DFT results

Task: estimate the r2SCAN result for K₄ZnO₃ (potassium zinc oxide) [P1̄].
Answer: minimum Zn–O interatomic distance 1.89 Å and minimum K–O interatomic distance 2.57 Å

Task: estimate the r2SCAN result for Co₃Rh₃Pt₂ intermetallic [Pmmm].
Answer: minimum Co–Rh interatomic distance 2.62 Å, minimum Co–Pt interatomic distance 2.63 Å and Rh–Rh nearest-neighbor distance 2.67 Å

Task: estimate the r2SCAN result for Sr2NiRuZn6 [R-3m].
Answer: minimum Ni–Zn interatomic distance 2.32 Å, minimum Ru–Zn interatomic distance 2.45 Å and minimum Sr–Zn interatomic distance 3.33 Å

Q: What does r2SCAN give for Mn2Ir [Cmcm]?
A: The Mn–Mn nearest-neighbor distance is 2.63 Å and the minimum Mn–Ir interatomic distance is 2.65 Å.

Q: What does r2SCAN give for W₅RhIr₆ intermetallic [Immm]?
A: The minimum W–Ir interatomic distance is 2.73 Å and the minimum Rh–Ir interatomic distance is 2.75 Å.

Q: What does r2SCAN+rVV10 give for C₄H₂N₅O₆Rb [Pc]?
A: The minimum Rb–O interatomic distance is 2.88 Å.

Q: What does r2SCAN give for LaIr [P63/mmc]?
A: The Ir–Ir nearest-neighbor distance is 2.89 Å and the minimum La–Ir interatomic distance is 2.96 Å.

Q: What does r2SCAN+rVV10 give for RbBaMnS₄ (rubidium barium manganese sulfide) [P2₁/m]?
A: The minimum Mn–S interatomic distance is 2.09 Å, the minimum Ba–S interatomic distance is 3.13 Å and the minimum Rb–S interatomic distance is 3.40 Å.

Q: What does r2SCAN give for CoNi₂Bi₂S₂ (cobalt nickel bismuth sulfide) [C2/m]?
A: The minimum Co–S interatomic distance is 2.17 Å, the minimum Ni–S interatomic distance is 2.17 Å, the minimum Ni–Bi interatomic distance is 2.72 Å and the minimum Co–Bi interatomic distance is 2.77 Å.

Q: What does r2SCAN+rVV10 give for RbLiAcCl₅ (rubidium lithium actinium chloride) [C2/c]?
A: The minimum Li–Cl interatomic distance is 2.36 Å, the minimum Ac–Cl interatomic distance is 2.87 Å and the minimum Rb–Cl interatomic distance is 3.20 Å.

Task: estimate the r2SCAN+rVV10 result for C₃₄H₂₄N₆O₁₀Zn₂ [P1̄].
Answer: minimum H–O interatomic distance 0.99 Å, minimum H–C interatomic distance 1.08 Å, minimum C–O interatomic distance 1.25 Å, minimum N–C interatomic distance 1.33 Å, C–C nearest-neighbor distance 1.38 Å and minimum N–Zn interatomic distance 2.06 Å

Q: What does r2SCAN+rVV10 give for CsVSeS2 [P-1]?
A: The minimum V–S interatomic distance is 2.20 Å, the Se–Se nearest-neighbor distance is 2.44 Å and the minimum Cs–S interatomic distance is 3.43 Å.

Task: estimate the r2SCAN result for Y6Rh2N [P21/c].
Answer: minimum Y–N interatomic distance 2.40 Å and minimum Y–Rh interatomic distance 2.75 Å

Q: What does r2SCAN+rVV10 give for K₃Tb₂ScS₆ (potassium terbium scandium sulfide) [C2/m]?
A: The minimum Sc–S interatomic distance is 2.64 Å, the minimum Tb–S interatomic distance is 2.75 Å and the minimum K–S interatomic distance is 3.12 Å.

Task: estimate the r2SCAN result for LaYIr₂Ga₂ intermetallic [P3̄m1].
Answer: minimum Ir–Ga interatomic distance 2.51 Å, minimum Y–Ga interatomic distance 3.05 Å and minimum La–Ir interatomic distance 3.26 Å

Task: estimate the r2SCAN result for AgCrTiS4 [P2/m].
Answer: minimum Ti–S interatomic distance 2.36 Å, minimum Cr–S interatomic distance 2.40 Å and minimum Ag–S interatomic distance 2.67 Å

Q: What does r2SCAN+rVV10 give for RbCeCdSe3 [Cmcm]?
A: The minimum Cd–Se interatomic distance is 2.60 Å, the minimum Ce–Se interatomic distance is 2.99 Å and the minimum Rb–Se interatomic distance is 3.45 Å.

Task: estimate the r2SCAN+rVV10 result for C₉H₁₂N₂O₄ [P2₁].
Answer: minimum H–O interatomic distance 0.98 Å, minimum H–N interatomic distance 1.02 Å, minimum C–H interatomic distance 1.08 Å, minimum O–N interatomic distance 1.23 Å and C–C nearest-neighbor distance 1.38 Å

Task: estimate the r2SCAN result for Hf₅Si₃N [P6₃/mcm].
Answer: minimum Hf–N interatomic distance 2.30 Å and minimum Hf–Si interatomic distance 2.74 Å

Task: estimate the r2SCAN+rVV10 result for K₂NpO₂Cl₄ [C2/m].
Answer: minimum Np–O interatomic distance 1.76 Å, minimum Np–Cl interatomic distance 2.65 Å and minimum K–O interatomic distance 3.01 Å

Q: What does r2SCAN+rVV10 give for Tl₃U₂PuTe₆ (thallium uranium plutonium telluride) [C2/m]?
A: The minimum U–Te interatomic distance is 3.15 Å, the minimum Pu–Te interatomic distance is 3.16 Å and the minimum Tl–Te interatomic distance is 3.44 Å.

Q: What does r2SCAN give for LaCuGa₂ intermetallic [Cmcm]?
A: The Ga–Ga nearest-neighbor distance is 2.55 Å, the minimum Cu–Ga interatomic distance is 2.72 Å and the minimum La–Ga interatomic distance is 3.07 Å.

Q: What does r2SCAN+rVV10 give for Tl₃BSe₂S [P2₁/m]?
A: The minimum B–S interatomic distance is 1.79 Å, the minimum B–Se interatomic distance is 1.97 Å and the minimum Tl–Se interatomic distance is 3.10 Å.

Q: What does r2SCAN+rVV10 give for Na₃PmTb₂Se₆ (sodium promethium terbium selenide) [C2/m]?
A: The minimum Tb–Se interatomic distance is 2.87 Å, the minimum Pm–Se interatomic distance is 2.93 Å and the minimum Na–Se interatomic distance is 2.98 Å.

Task: estimate the r2SCAN+rVV10 result for K₃Y₂InSe₆ (potassium yttrium indium selenide) [C2/m].
Answer: minimum In–Se interatomic distance 2.81 Å, minimum Y–Se interatomic distance 2.88 Å and minimum K–Se interatomic distance 3.25 Å

Q: What does r2SCAN give for Zn7Ga12Al [R-3]?
A: The minimum Zn–Ga interatomic distance is 2.53 Å and the minimum Zn–Al interatomic distance is 2.67 Å.

Task: estimate the r2SCAN+rVV10 result for C30H24CdN4O8 [P-1].
Answer: minimum H–O interatomic distance 0.99 Å, minimum N–H interatomic distance 1.03 Å, minimum H–C interatomic distance 1.08 Å, minimum C–O interatomic distance 1.25 Å, minimum N–C interatomic distance 1.34 Å and C–C nearest-neighbor distance 1.36 Å

Q: What does r2SCAN+U give for NaCoPaO₄ (sodium cobalt protactinium oxide) [Imma]?
A: The minimum Pa–O interatomic distance is 2.11 Å, the minimum Co–O interatomic distance is 2.15 Å and the minimum Na–O interatomic distance is 2.21 Å.

Q: What does r2SCAN+rVV10 give for RaSr₄Se₅ (radium strontium selenide) [C2/m]?
A: The minimum Sr–Se interatomic distance is 3.09 Å and the minimum Ra–Se interatomic distance is 3.28 Å.

Task: estimate the r2SCAN result for KNaSeO₃ [P3̄m1].
Answer: minimum Se–O interatomic distance 1.70 Å, minimum Na–O interatomic distance 2.38 Å and minimum K–O interatomic distance 2.93 Å

Task: estimate the r2SCAN+U result for K₂Co₃F₈ (potassium cobalt fluoride) [C2/m].
Answer: minimum Co–F interatomic distance 2.02 Å and minimum K–F interatomic distance 2.55 Å

Q: What does r2SCAN+rVV10 give for KTcH₂Br₈ [P1̄]?
A: The minimum H–Br interatomic distance is 1.46 Å, the minimum Tc–Br interatomic distance is 2.49 Å and the minimum K–Br interatomic distance is 3.25 Å.